formula, system, functional, remark, A(¹¹⁹Sn) principal value (smallest in magnitude) [MHz], ¹¹⁹Sn hyperfine A-tensor eigenvalue with the second-largest absolute value [MHz], largest-magnitude principal value of the ¹¹⁹Sn hyperfine tensor [MHz]
rutile stannic oxide, "Hg_Sn, charge 0, spin 1, about D2h symmetry, nucleus: Sn with 6 O at 2.04 to 2.07 Å, 3.75 Å from the atom with the most spin, mean of 4 alike", HSE06, the isotropic part lacks core polarization, 36.1, 42.6, 43.1